First-principles data

oxalic acid cleavage of the Hf-O bond in Hf(OH)$_{3}$-OHf(OH)$_{3}$, a cluster model of HfO$_{2}$, in aqueous solution, 3 further explicit waters, etchant at 1 mol/L, a path on which the metal first binds the new group / LC-ωPBE-D3(BJ)/SMD//B3LYP-D4 (remark: this method missed its lab check; the metal has fewer neighbors than in many solids, so may react far more easily than its film; the metal may hold too few waters; ωB97M-V's barriers on metals are below measured ones; forms with a further bridge, which can be much lower, were left out) / Gibbs energy barrier at 25 °C (largest rise from the reactants or any minimum reached first, even off the path): 54.0 kJ/mol / log10 of the Eyring rate per bond in s⁻¹ (25 °C, 1 mol/L of etchant): 3.3
cleavage of the Si–O bond in the Ga silicate model cluster SiF$_{3}$-OGa(OH)$_{2}$(H$_{2}$O) by aqueous H$_{3}$PO$_{4}$, 3 further explicit waters, etchant at 1 mol/L, associative path / ωB97M-V/C-PCM//B3LYP-D4 (remark: this method missed its lab check; the metal has fewer neighbors than in many solids, so may react far more easily than its film; the metal may hold too few waters; forms with a further bridge, which can be much lower, were left out) / Gibbs energy barrier at 25 °C (largest rise from the reactants or any minimum reached first): 47.8 kJ/mol / log10 of the Eyring rate per bond in s⁻¹ (25 °C, 1 mol/L of etchant): 4.4
the aqueous cleavage of the Sc-O bond of ScF2(H2O)-OSc(OH)2(H2O) (a cluster model of Sc2O3) by water, 3 further explicit waters, in pure water, hydrolysis / PBE0-D3(BJ)/SMD//B3LYP-D4 (remark: this method missed its lab check; the metal has fewer neighbors than in many solids, so may react far more easily than its film; the metal may hold too few waters; ωB97M-V's barriers on metals are below measured ones; forms with a further bridge, which can be much lower, were left out) / Gibbs energy barrier at 25 °C (largest rise from the reactants or any minimum reached first): 40.1 kJ/mol / log10 of the Eyring rate per bond in s⁻¹ (25 °C, in pure water): 5.8
NH$_{3}$-assisted hydrolysis of the Ge–Ge bond in the germanium cluster model GeH(GeH$_{3}$)(OH)-GeH$_{3}$ in aqueous solution, 3 further explicit waters, etchant at 1 mol/L, associative path / r²SCAN-D4/SMD//B3LYP-D4 (remark: this method missed its lab check; ωB97M-V's barriers for Ge and SiGe are far above those from measured etch rates) / Gibbs energy barrier at 25 °C (largest rise from the reactants or any minimum reached first): 97.9 kJ/mol / log10 of the Eyring rate per bond in s⁻¹ (25 °C, 1 mol/L of etchant): -4.4
aqueous oxidation of the Si-Si bond of SiH(OH)-SiH2 in the ring SiH(OH)(SiH2)3 (a cluster model of amorphous silicon) by H2O2, 3 further explicit waters, etchant at 1 mol/L, multistep oxidation / PBE0-D3(BJ)/SMD//B3LYP-D4 (remark: this method missed its lab check) / Gibbs energy barrier at 25 °C (largest rise from the reactants or any minimum reached first): 65.7 kJ/mol / log10 of the Eyring rate per bond in s⁻¹ (25 °C, 1 mol/L of etchant): 1.3
oxidation of the Ge-Ge bond in the GeH$_{2}$(OH)-GeH$_{3}$ cluster (a model for germanium) by H$_{2}$O$_{2}$ in the presence of HF in aqueous medium, 3 further explicit waters, etchant at 1 mol/L, its parts already together, multistep oxidation / ωB97M-V/C-PCM//B3LYP-D4 (remark: this method missed its lab check; probably too high, as this functional overestimates saddles with a long O-O bond; ωB97M-V's barriers for Ge and SiGe are far above those from measured etch rates) / Gibbs energy barrier at 25 °C (largest rise from the reactants or any minimum reached first): 123.1 kJ/mol / log10 of the Eyring rate per bond in s⁻¹ (25 °C, 1 mol/L of preassociated etchant): -8.8
Ge–O bond cleavage in GeF$_{3}$-OGe(OH)$_{3}$ (a cluster model of GeO$_{2}$) by HF$_{2}$⁻ in aqueous solution, 3 further explicit waters, etchant at 1 mol/L, an alternative to the lowest path found, associative path / LC-ωPBE-D3(BJ)/SMD//B3LYP-D4 (remark: this method missed its lab check; rough, as a constrained structure stands in for a saddle) / Gibbs energy barrier at 25 °C (largest rise from the reactants or any minimum reached first): 56.9 kJ/mol
the aqueous cleavage of the Si-H bond of Si(CH3)3-H (a cluster model of hydrogen-rich SiC or SiCO) by HF, 3 further explicit waters, etchant at 1 mol/L, direct path with no adduct / ωB97M-V/SMD//B3LYP-D4 (remark: this method missed its lab check) / Gibbs energy barrier at 25 °C (largest rise from the reactants or any minimum reached first): 127.5 kJ/mol / log10 of the Eyring rate per bond in s⁻¹ (25 °C, 1 mol/L of etchant): -9.5 / log10 of the second-order Eyring rate constant per bond in L mol⁻¹ s⁻¹ (25 °C, dilute limit): -9.5
Si–C scission (cluster: Si(OSiH$_{3}$)$_{2}$(OH)-CH$_{3}$, model for: low-k OSG, etchant: aq. NH$_{2}$O⁻), 3 further explicit waters, etchant at 1 mol/L, associative path / ωB97M-V/C-PCM//B3LYP-D4 (remark: this method missed its lab check; B3LYP-D4 and ωB97M-V disagree, so the saddle may be misplaced) / Gibbs energy barrier at 25 °C (largest rise from the reactants or any minimum reached first): 147.6 kJ/mol / log10 of the Eyring rate per bond in s⁻¹ (25 °C, 1 mol/L of etchant): -13.1
aqueous cleavage of the Si-Ge bond of Si(OH)2-Ge on an edge of a ten-atom cage cut from silicon and capped with H, as on a (100) face, with Si elsewhere (a cluster model of SiGe) by water, 3 further explicit waters, in pure water, associative path / r²SCAN-D4/SMD//B3LYP-D4 (remark: this method missed its lab check; ωB97M-V's barriers for Ge and SiGe are far above those from measured etch rates) / Gibbs energy barrier at 25 °C (largest rise from the reactants or any minimum reached first): 46.9 kJ/mol / log10 of the Eyring rate per bond in s⁻¹ (25 °C, in pure water): 4.6
the aqueous oxidation of the Si-Si bond of Si(OH)-Si at a corner of a ten-atom cage cut from silicon and capped with H, as on a (111) face (a cluster model of silicon) by ClO⁻, 3 further explicit waters, etchant at 1 mol/L, an alternative to the lowest path found, multistep oxidation / LC-ωPBE-D3(BJ)/SMD//B3LYP-D4 (remark: this method missed its lab check; only the oxidant's O transfer was searched, and its Cl transfer may be much faster) / Gibbs energy barrier at 25 °C (largest rise from the reactants or any minimum reached first): 83.7 kJ/mol
the aqueous cleavage of the Si-C bond of Si(OH)-CH2 at a corner of the cage Si4(CH2)6, whose other corners bear H (a cluster model of SiC) by water, 3 further explicit waters, in pure water, a second alternative to the lowest path found, direct path with no adduct / ωB97M-V/SMD//B3LYP-D4 (remark: this method missed its lab check) / Gibbs energy barrier at 25 °C (largest rise from the reactants or any minimum reached first): 214.3 kJ/mol
wet-etch step in which HCl in water breaks the Ti-O bond of the TiO$_{2}$ cluster model Ti(OH)F$_{2}$-OTi(OH)$_{3}$, 3 further explicit waters, etchant at 1 mol/L, its parts already together, an alternative to the lowest path found, a path on which the metal first binds the new group / r²SCAN-D4/SMD//B3LYP-D4 (remark: this method missed its lab check; the metal has fewer neighbors than in many solids, so may react far more easily than its film; the metal may hold too few waters; ωB97M-V's barriers on metals are below measured ones; forms with a further bridge, which can be much lower, were left out) / Gibbs energy barrier at 25 °C (largest rise from the reactants or any minimum reached first): 61.5 kJ/mol
the aqueous cleavage of the Ge-Ge bond of GeH2(GeH3)-GeH3 (a cluster model of germanium) by HF2⁻, no further explicit waters, etchant at 1 mol/L, direct path with no adduct / PBE0-D3(BJ)/SMD//B3LYP-D4 (remark: this method missed its lab check; with so few waters the barrier may be far off; ωB97M-V's barriers for Ge and SiGe are far above those from measured etch rates) / Gibbs energy barrier at 25 °C (largest rise from the reactants or any minimum reached first): 135.7 kJ/mol / log10 of the Eyring rate per bond in s⁻¹ (25 °C, 1 mol/L of etchant): -11.0
the aqueous cleavage of the Ge-Ge bond of Ge(OH)F2-GeH3 (a cluster model of germanium) by water, 3 further explicit waters, in pure water, an alternative to the lowest path found, direct path with no adduct / PBE0-D3(BJ)/SMD//B3LYP-D4 (remark: this method missed its lab check; ωB97M-V's barriers for Ge and SiGe are far above those from measured etch rates) / Gibbs energy barrier at 25 °C (largest rise from the reactants or any minimum reached first): 170.1 kJ/mol
water-only wet etch step on an oxidized Sn nitride surface (cluster SnF$_{3}$-NHSn(OH)$_{3}$, Sn-N bond hydrolyzed), 3 further explicit waters, in pure water, hydrolysis / ωB97M-V/C-PCM//B3LYP-D4 (remark: this method missed its lab check; the metal has fewer neighbors than in many solids, so may react far more easily than its film; the metal may hold too few waters; ωB97M-V's barriers on metals are below measured ones; forms with a further bridge, which can be much lower, were left out) / Gibbs energy barrier at 25 °C (largest rise from the reactants or any minimum reached first): 86.4 kJ/mol / log10 of the Eyring rate per bond in s⁻¹ (25 °C, in pure water): -2.3
H$_{2}$O$_{2}$-mediated cleavage of the Ge–N bond in aqueous solution (O–O bond preserved, oxidised germanium nitride surface modelled as a GeF$_{3}$-NH$_{2}$ cluster), 3 further explicit waters, etchant at 1 mol/L, associative path / LC-ωPBE-D3(BJ)/SMD//B3LYP-D4 (remark: this method missed its lab check) / Gibbs energy barrier at 25 °C (largest rise from the reactants or any minimum reached first): 86.8 kJ/mol / log10 of the Eyring rate per bond in s⁻¹ (25 °C, 1 mol/L of etchant): -2.4
Cl⁻-mediated splitting of Ti(OH)$_{3}$-OTi(OH)$_{3}$ (TiO$_{2}$ model cluster) at its Ti–O bond under aqueous conditions, 3 further explicit waters, etchant at 1 mol/L, a path on which the metal first binds the new group / PBE0-D3(BJ)/SMD//B3LYP-D4 (remark: this method missed its lab check; the metal has fewer neighbors than in many solids, so may react far more easily than its film; the metal may hold too few waters; ωB97M-V's barriers on metals are below measured ones; forms with a further bridge, which can be much lower, were left out) / Gibbs energy barrier at 25 °C (largest rise from the reactants or any minimum reached first): 74.4 kJ/mol / log10 of the Eyring rate per bond in s⁻¹ (25 °C, 1 mol/L of etchant): -0.2
aqueous cleavage of the Si-O bond of Si(CH3)2-O in the ring Si(CH3)2O(SiH2O)3 (a cluster model of a low-k organosilicate) by HF with H3O⁺, 3 further explicit waters, etchant at 1 mol/L, its parts already together, direct path with no adduct / PBE0-D3(BJ)/SMD//B3LYP-D4 (remark: this method missed its lab check) / Gibbs energy barrier at 25 °C (largest rise from the reactants or any minimum reached first): 92.9 kJ/mol / log10 of the Eyring rate per bond in s⁻¹ (25 °C, 1 mol/L of preassociated etchant): -3.5
Si-N cleavage reaction in the SiN_x wet etch by aqueous H$_{3}$PO$_{4}$ (model cluster SiF$_{3}$-NHSiH$_{3}$), 1 further explicit water, etchant at 1 mol/L, an alternative to the lowest path found, associative path / DLPNO-CCSD(T)/CBS//B3LYP-D4 plus ωB97M-V/SMD solvation (remark: this method missed its lab check; ωB97M-V's Si-N barriers are far below those from measured etch rates) / Gibbs energy barrier at 25 °C (largest rise from the reactants or any minimum reached first): 43.8 kJ/mol
H$_{2}$O$_{2}$ oxidation of the Si–H bond of the Si model cluster Si(SiH$_{3}$)$_{3}$–H in water, 2 further explicit waters, etchant at 1 mol/L, an alternative to the lowest path found, one-step oxidation / LC-ωPBE-D3(BJ)/SMD//B3LYP-D4 (remark: this method missed its lab check; a closed shell was kept, though an open one is lower) / Gibbs energy barrier at 25 °C (largest rise from the reactants or any minimum reached first): 201.0 kJ/mol
the aqueous oxidation of the Si-H bond of Si(SiH3)2(OH)-H (a cluster model of silicon) by H2O2 with HCl, 3 further explicit waters, etchant at 1 mol/L, its parts already together, multistep oxidation / PBE0-D3(BJ)/SMD//B3LYP-D4 (remark: this method missed its lab check) / Gibbs energy barrier at 25 °C (largest rise from the reactants or any minimum reached first): 96.0 kJ/mol / log10 of the Eyring rate per bond in s⁻¹ (25 °C, 1 mol/L of preassociated etchant): -4.0
aqueous-phase Ge–Ge cleavage reaction of GeH$_{2}$(GeH$_{3}$)-GeH$_{3}$ (a cluster model for Ge) with HF, no further explicit waters, etchant at 1 mol/L, direct path with no adduct / ωB97M-V/C-PCM//B3LYP-D4 (remark: this method missed its lab check; ωB97M-V's barriers for Ge and SiGe are far above those from measured etch rates) / Gibbs energy barrier at 25 °C (largest rise from the reactants or any minimum reached first): 213.7 kJ/mol / log10 of the Eyring rate per bond in s⁻¹ (25 °C, 1 mol/L of etchant): -24.6
oxidation of the Ge–Si bond in GeH(SiH$_{3}$)$_{2}$-SiH$_{3}$ (a cluster model of SiGe) by aqueous H$_{2}$O$_{2}$ in the presence of HF, 3 further explicit waters, etchant at 1 mol/L, its parts already together, an alternative to the lowest path found, one-step oxidation / r²SCAN-D4/SMD//B3LYP-D4 (remark: this method missed its lab check; ωB97M-V's barriers for Ge and SiGe are far above those from measured etch rates) / Gibbs energy barrier at 25 °C (largest rise from the reactants or any minimum reached first): 84.5 kJ/mol